Calculated properties

hydroxylated α-cristobalite SiO2(101) (4.9 OH/nm², single silanols), etch step (*NH)(*O)2SiF + H2O(g) → (*NH)(*O)SiF(OH) + *OH (H2O breaking the Si-O back bond; NH in place of one of the site's O neighbours), 1.63 nm² surface cell by RPBE//r2SCAN+rVV10 (remark: r2SCAN+rVV10 missed its lab check on barriers; a higher saddle may lie on the way) → activation energy Ea with respect to the adsorbed reactant state 1.89 eV, ΔETS vs. isolated reactants 1.55 eV, backward activation energy Ea,b 1.20 eV
Si(111), with one H on each top Si atom, reaction Si-H* + MoO2Cl2 → Si-MoO2Cl* + HCl (ligand exchange on a hydrogen-ended surface), 1.15 nm² cell by RPBE//r2SCAN+rVV10 (remark: not checked against measurements) → energy barrier measured from the adsorbed state 1.84 eV, energy of the transition state above the separated reactants 2.06 eV, activation energy of the reverse reaction starting from the adsorbed products 0.96 eV, overall activation energy, largest rise from any state to a later one, with desorption included 2.06 eV